DFT results

## ordered Ga0.875Al0.125As (#216), interstitial Pt atom, chemically ordered alloy
DD-RSH-CAM results
shortest Pt–Ga bond length, q = 0: 2.42 Å